Simulation summary

Crystal & Space group & System & Theory & Remark & Result \\
\hline
TaMo3Se6Te2 & P3m1 & - & PBEsol & - & average DOS within approximately ±0.4 eV of the Fermi level 0.276 states/eV per atom; highest spin magnetic moment among all atomic sites 0.000 μB \\
anticotunnite Mg$_{2}$Si & - & Ca$_{Mg}$ defect (13-fold site), 1 out of 32 & r²SCAN & - & average DOS within approximately ±0.4 eV of the Fermi level 0.163 states/eV per atom \\
B$_{3}$N$_{2}$As & P3m1 & V$_{N}^{0}$ defect (site 3 of 4), simulation box of 48 atoms & PBEsol & - & average DOS within approximately ±0.4 eV of the Fermi level 0.089 states/eV per atom \\
Ti$_{5}$Co$_{2}$ & P-1 & Sc$_{Ti}$ defect (12-fold site), 1 out of 20 & MS-B86bl & - & average DOS within approximately ±0.4 eV of the Fermi level 0.971 states/eV per atom \\
In$_{4}$N$_{2}$PAs & R3m & C$_{N}$ defect (site 2 of 2), 1 out of 8 & HSE06 & - & average DOS within approximately ±0.4 eV of the Fermi level 0.082 states/eV per atom \\
Zr$_{8}$In$_{2}$C$_{3}$N$_{3}$ & P-3m1 & - & MS-PBEl & - & average DOS within approximately ±0.4 eV of the Fermi level 0.257 states/eV per atom \\
ordered HfPtSe$_{2.5}$Te$_{1.5}$ & Pm & - & r²SCAN-L & - & average DOS within approximately ±0.4 eV of the Fermi level 0.215 states/eV per atom \\
ScZr2ZnN & P4/mmm & neutral Zr vacancy, 30-atom cell & HSE06 & - & average DOS within approximately ±0.4 eV of the Fermi level 0.406 states/eV per atom \\
Ti$_{3}$Ag$_{3}$S$_{8}$ & R-3m & Nb$_{Ti}$ defect, 1 out of 6 & r²SCAN & - & average DOS within approximately ±0.4 eV of the Fermi level 0.326 states/eV per atom \\
Y2IrPdC & P4/mmm & Lu substituting for Y, 1 in 12 & HSE06 & - & average DOS within approximately ±0.4 eV of the Fermi level 0.337 states/eV per atom \\
Ba$_{6}$RhSb$_{2}$ & P31m & Rh$_{Sb}^{0}$ defect, simulation box of 27 atoms & HSE06 & - & average DOS within approximately ±0.4 eV of the Fermi level 0.632 states/eV per atom \\
Yb$_{2}$MnSe$_{4}$ & I4$_{1}$/amd & - & r²SCAN & 4f moments left out & average DOS within approximately ±0.4 eV of the Fermi level 0.001 states/eV per atom; highest spin magnetic moment among all atomic sites 4.430 μB \\